First-principles data

ScSi (Cmcm) (0.2 at.% excess Sc) was studied in r2SCAN + dilute-defect thermodynamics (remark: this method missed its lab check on diffusion in compounds), where its effective activation energy at 300 °C of diffusion by the Sc vacancy, formation plus migration (along c) equals 6.03 eV, its effective activation energy at 300 °C of diffusion by the Si vacancy, formation plus migration (along c) equals 1.14 eV, its effective activation energy at 300 °C of diffusion by the Sc antisite-vacancy pair, formation plus migration (along c) equals 1.95 eV, its effective activation energy at 300 °C of diffusion by the divacancy, formation plus migration (along c) equals 4.80 eV, its effective activation energy at 300 °C of diffusion by the Sc interstitial, formation plus migration (along c) equals 4.97 eV and its effective activation energy at 300 °C of diffusion by the Si interstitial, formation plus migration (along c) equals 6.31 eV.